According to DFT-r2SCAN, Nb₄Fe₄Si₇ in I4/mmm has a largest sphere-integrated spin magnetic moment of 1.62 μB, an avg. spin splitting (VBM − 1 eV to VBM) of 0.044 eV, an average spin splitting in the lowest 1 eV of unoccupied states of 0.050 eV, a maximal spin polarization P of the charge current of 12 % and an energy difference E_non-AM − EAM between the most stable non-altermagnetic and altermagnetic orders of 2.7 meV per magnetic atom.
According to r²SCAN+rVV10, CoTa₄Te₄ in Pbam has a Co 3d partial density of states at the Fermi level per eV per Co atom of 0.59, a Ta 5d partial density of states at the Fermi level per eV per Ta atom of 0.56, a Te 5s partial density of states at the Fermi level per eV per Te atom of 0.004 and a Te 5p partial density of states at the Fermi level per eV per Te atom of 0.14.
According to r²SCAN+U, RbPuSn₂Br₈ in P1̄ has a distance to the convex hull of 48 meV atom⁻¹ and a density of 4.32 g/cm3.
According to DFT-r2SCAN, Cs3MnH6 in Fm-3m has a V/N of 20.0 Å³/atom.